Computed values

| compound | case | method | remark | result |
|---|---|---|---|---|
| Si(001) with an overlayer of SiO2 | O dangling bond (backed by one Si) (charge -1; 4.0 Å into the amorphous SiO2 from the interface; nearest its centre are O at 0.0 Å, Si at 1.6 Å and Si at 1.8 Å) in a stack | PBEsol on HSE06 geometries | atoms' shifts narrowly missed their lab check; one small model of the interface | initial-state O 1s binding-energy shift caused by the defect (one atom 0.0 Å from the defect's centre) -1.67 eV; initial-state Si 2p binding-energy shift caused by the defect (one atom 1.6 Å from the defect's centre) -0.78 eV; initial-state Si 2p binding-energy shift caused by the defect (one atom 1.8 Å from the defect's centre) -0.90 eV; initial-state O 1s binding-energy shift caused by the defect (one atom 2.4 Å from the defect's centre) -1.65 eV; initial-state O 1s binding-energy shift caused by the defect (mean over 2 atoms 2.5 Å from the defect's centre) -1.42 eV; initial-state O 1s binding-energy shift caused by the defect (one atom 2.6 Å from the defect's centre) -0.80 eV |
| m-HfO2(010) with TiN(001) top and bottom electrodes and 3.7 additional O atoms per nm² | Mg on Hf's site (3.2 Å into the monoclinic HfO2(010) from the electrode's outer plane; nearest its centre are Mg at 0.0 Å, O at 2.0 Å and O at 2.0 Å) in a stack | PBEsol on r2SCAN geometries | atoms' shifts narrowly missed their lab check; one small model of the interface | initial-state O 1s binding-energy shift caused by the defect (one atom 2.0 Å from the defect's centre, the lower in value of 2 sorts there) -0.57 eV; initial-state O 1s binding-energy shift caused by the defect (one atom 2.0 Å from the defect's centre, the higher in value of 2 sorts there) -0.47 eV; initial-state O 1s binding-energy shift caused by the defect (one atom 2.1 Å from the defect's centre, the lower in value of 2 sorts there) -0.31 eV; initial-state O 1s binding-energy shift caused by the defect (one atom 2.1 Å from the defect's centre, the higher in value of 2 sorts there) -0.25 eV; initial-state O 1s binding-energy shift caused by the defect (one atom 2.2 Å from the defect's centre) -0.06 eV; initial-state O 1s binding-energy shift caused by the defect (one atom 2.8 Å from the defect's centre) -0.33 eV |